HISS run on MgScAgNi in F-43m finished: lowest optical phonon frequency at Γ (imaginary shown as negative) = 84.01 cm-1
DFT-r2SCAN run on InGaB2N4 in I-42m finished: calculated VBM–CBM gap = 2.36 eV
DFT (LDA) run on InGa3BAs5 in Cm (remark: doubtful: the gap is so narrow that the bands may be inverted) finished: harmonic average of the effective mass of holes over crystal directions = 0.055 mₑ
DFT-HSE06 run on Cd4Hg3S6Se in R3m finished: atomic volume = 26.2 Å³ per atom
DFT-HSE06 run on BeCd3Se2Te2 in Pmm2, on the lattice of BeMg3Se2Te2 finished: calculated lowest direct band-gap energy E_dir = 1.648 eV
DFT-PBEsol run on yttrium oxytelluride in I4/mmm (remark: without LO-TO splitting) finished: maximum zone-center phonon frequency (no LO-TO splitting) = 518 cm-1
DD-RSH-CAM run on Zn3AsBr3 in Pm finished: calculated lowest direct band-gap energy E_dir = 2.925 eV
optB86b-vdW+SOC run on paramontroseite VO2 in Pnma, +1.2% biaxial strain in the (010) plane finished: density of states within about 0.4 eV of the Fermi energy = 0.531 states/eV per atom, maximum local spin moment = 1.026 Bohr magnetons, largest magnitude of the atomic orbital moment μL = 0.025 Bohr magnetons
DFT-PBEsol run on Na2ZnSnTe4 in I-4 finished: atomic volume = 34.8 Å³ per atom
r²SCAN+rVV10 run on MnPSe in Pmn21 (remark: doubtful: the gap is so narrow that the bands may be crossed or inverted) finished: calculated lowest direct band-gap energy E_dir = 0.097 eV
DFT-HSE06 run on Cs4Au2BiSb in Amm2 finished: calculated lowest direct band-gap energy E_dir = 1.515 eV, harmonic average of the effective mass of holes over crystal directions = 1.266 mₑ, arithmetic mean of the Voigt and Reuss shear moduli = 4.33 GPa, Hill-averaged Young's modulus = 11.65 GPa, Hill-averaged Poisson ratio = 0.346, longitudinal wave speed cL in a polycrystal = 1.765 km/s
DFT-PBEsol run on Zr4AuCu in Cmmm finished: bulk modulus B0 = 126 GPa